* monoclinic PdAu2Sn4 (010) in C2/m, 8.3 Å film: HSE12s (remark: doubtful: it includes the strain energy of another functional's geometry) γ_surf 0.79 J/m²
* hexagonal Ca5ZnPb3 (10-10) in P6_3/mcm, 8.1 Å film: r²SCAN+SOC (remark: doubtful: it includes the strain energy of another functional's geometry) γ_surf 0.75 J/m²
* tetragonal Rh8Pd (110) in I4/mmm, 11.4 Å film: rVV10 (remark: doubtful: it includes the strain energy of another functional's geometry) γ_surf 2.66 J/m²
* orthorhombic Zr2CrN3 (010) in Immm, 6.7 Å film: DFT (r2SCAN) (remark: doubtful) γ_surf 1.36 J/m²